With PBEsol, we obtain for rhombohedral Cu3Fe5 in R-3m, No. 166 (remark: doubtful) a total magnetic moment per atom of 1.47 Bohr magnetons per atom.

Calculations on rhombohedral Lu3La5Sb8 in R-3m, No. 166 with PBEsol yield a volume per atom of 31.1 A^3/atom.

With LDA, we obtain for monoclinic C8H8BrNSe2 in P2_1, No. 4 (at p = 2 GPa) (remark: doubtful) a hole effective mass (harmonic mean over directions) of 2.306 m_e.

Calculations on rhombohedral TaSeS in R-3m, No. 166 with r²SCAN+D3(BJ) yield an a-axis lattice constant of 3.423 Å, a c of 37.39 Å, a mass per unit volume of 7.669 g cm⁻³ and a mean nearest-neighbour distance of 2.529 Å.